DFT results

Si5C3Ge2 (C2), neutral Si vacancy (site 2 of 3), 30-atom cell | PBEsol | theoretical electronic gap between occupied and empty levels: 0.196 eV
InGa4Al2Sb7 (Cm), neutral Sb vacancy (site 7 of 7), 42-atom cell | TPSS | theoretical electronic gap between occupied and empty levels: 0.000 eV